Simulation summary

Formula; Symmetry; System; Theory; Remark; Result; experiment
hexagonal TaWS4; No. 187; antimony-for-tungsten substitution (Sb_W), substitution level 1/4; PBE+D3(BJ); -; "cell parameter a 3.308 Å; unit-cell parameter c 11.92 Å; average distance from the dopant site to its 6 nearest neighbors 2.572 Å; volume change per atom 4.086 %"; -
willemite-II Si3N4; I-43d; Al substituting for Si, 16.7% Al; DFT (PBE); -; "total spin moment ms of the cell 1 μB; maximum local spin moment 0.055 μB"; -
ordered Al0.5Ga0.5Se0.5S0.5; -; 2D sheet; hybrid DFT (HSE06); doubtful: it includes the strain energy of another functional's geometry; enthalpy of mixing from the two-dimensional end members Ga2SeS and Al2SeS of the same structure type -27.65 meV atom⁻¹; -
Sn; Fm-3m; (001) surface, 9.5 Å film; CHGNet 0.3.0 (machine-learned potential); -; surface energy γ 0.20 J/m2; Sn (I41/amd): mean surface energy = 0.673 J/m² (at melting point, in vacuum, zero creep)